First-principles data

BaNi3 [R-3m], +1% uniaxial strain along [0001] by PBEsol (remark: without LO-TO splitting) -> ω_max(Γ) 274 cm^-1
TiV4W [F-43m], -2% biaxial strain in the (001) plane by r2SCAN -> density of states within about 0.2 eV of the Fermi energy 1.424 states/eV per atom, elastic strain energy 8.700 meV atom⁻¹, ⟨σ∥⟩ (tension positive) -5.461 GPa